| Formula | Space group | System | Functional | Result |
|---|---|---|---|---|
| monoclinic Sb7O5F11 | C2, no. 5 | - | r²SCAN shifted to the HSE06 gap | refractive index at long wavelengths 1.86; electronic permittivity 3.46; refractive index at 589 nm 1.90; birefringence at long wavelengths 0.130; birefringence at 589 nm 0.147; Abbe number 29 |
| tetragonal CaWO4 | I4_1/a, no. 88 | - | HSE06 | calculated least direct gap 5.70 eV; calculated band gap with spin-orbit coupling 5.67 eV; calculated least direct gap with spin-orbit coupling 5.67 eV |
| Sc3Co2In3 | Immm | - | r²SCAN | elastic constant (C44) 56.8 GPa; elastic constant (C55) 59.8 GPa; elastic constant (C66) 58.6 GPa |
| tetragonal Ba2Zn4AlGe3 | P-4m2, no. 115 | - | r²SCAN | volume 21.6 Å³ per atom |
| ZrNbZn4 | F-43m | - | r²SCAN | volume 15.7 Å³ per atom |
| trigonal C6H15SSb | P31c, no. 159 | 121Sb Mössbauer spectrum | r²SCAN+rVV10 | isomer shift against InSb (Sb) 2.71 mm/s; quadrupole coupling (Sb) -3.17 mm/s; field gradient Vzz (Sb) 7.23 ×10²¹ V/m²; field gradient's asymmetry (Sb) 0.00 |
| tetragonal HfNiPdZn | I-4m2, no. 119 | - | r²SCAN | field gradient Vzz (Hf) 3.81 ×10²¹ V/m²; field gradient's asymmetry (Hf) 0.00; quadrupole coupling size (Hf) 310 MHz; highest NQR line (Hf) 66.5 MHz; field gradient Vzz (Ni) -4.14 ×10²¹ V/m²; field gradient's asymmetry (Ni) 0.00 |
| tetragonal BaLaAg2 | P4/mmm, no. 123 | - | r²SCAN | resistivity times mean free path along worst axis 14.9 ×10⁻¹⁶ Ω m² |
| monoclinic Na2BiIO6 | P2_1/c, no. 14 | - | r²SCAN | electron density of states mass 0.69 m_e; effective density of conduction states at 300 K 1.4e+19 per cm³; distance to the next conduction band 0.02 eV; hole mass 1.6 m_e; hole density of states mass 2.6 m_e; effective density of valence states at 300 K 1.1e+20 per cm³ |
| monoclinic C12H12CoN4O4 | C2/c, no. 15 | - | r²SCAN+rVV10 | energy above hull 162 meV/atom; cohesive energy 5.06 eV/atom; density 1.78 g/cm³ |
| orthorhombic ErPt3Al5 | Pnma, no. 62 | - | r²SCAN | resistivity times mean free path along worst axis 35.7 ×10⁻¹⁶ Ω m² |
| monoclinic Na3Pm2BiSe6 | C2/m, no. 12 | - | r²SCAN+rVV10 | hole mass (at 12° from a) 1.0 m_e; hole mass (along b) 1.4 m_e; hole mass (at 12° from the normal to the ab plane) 4.3 m_e |
| monoclinic Cs2NbCl4F2 | C2/m, no. 12 | - | HSE06 | calculated band gap 2.56 eV |
| UCo5 | R-3m | - | r²SCAN | calculated band gap 0.00 eV |
| tetragonal V5Ga3 | I4/mcm, no. 140 | - | r²SCAN + SOC | magnetic anisotropy constant 0.18 MJ/m³; magnetic anisotropy energy 0.031 meV per magnetic atom |
| half-Heusler ErAuPb | - | - | r²SCAN | interband ε2 (0.5 eV) 9.6; interband ε2 (0.75 eV) 12; interband ε2 (1 eV) 12; interband ε2 (1.25 eV) 14; interband ε2 (1.5 eV) 22; interband ε2 (2 eV) 32 |